| formula | symmetry | system | method | work function [eV] | lab value |
|---|---|---|---|---|---|
| MgAl4 | R-3m | (10-11) surface, 7.6 Å film | LDA | 3.8 | - |
| Ca2SnGe | Amm2 | (010) surface, 7.0 Å film | r2SCAN | 3.5 | - |
| tetragonal dicobalt boride | I4/mcm | (101) face, slab thickness = 6.4 Å | PBEsol | 4.8 | - |
| hexagonal tantalum nitride | P-62m | (10-10) face, slab thickness = 7.5 Å | PBEsol | 4.4 | TaN (phase not stated): work function 4.3 eV (film, approximate, gate metal) |
| tetrataenite (FeNi) | - | (110) face, slab thickness = 5.2 Å | PBEsol | 4.8 | - |
| antimony | - | film with its surfaces parallel to the (0001) planes, around 15 angstroms thick, outermost antimony swapped out for arsenic | PBEsol | 4.9 | - |
| FeB-type hafnium monosilicide | - | (100) face, slab thickness = 10.3 Å | r²SCAN+rVV10 | 2.8 | - |
| Ba2PtAuAs2 | P-6m2 | (11-20) surface, 4.5 Å film | PBE | 3.3 | - |
| CdZn | - | film with its surfaces parallel to the (11-20) planes, around 9 angstroms thick, outermost cadmium swapped out for magnesium | PBE | 3.5 | - |
| rhombohedral CoNiSi4 | R-3m | (11-20) face, slab thickness = 5.7 Å | vdW-DF-C09 | 4.9 | - |
| tetragonal TiHfCN | P4/mmm | (110) face, slab thickness = 6.7 Å | PBE | 3.0 | - |
| MoRu | P-6m2 | (11-20) surface, 6.8 Å film | PBEsol | 4.2 | - |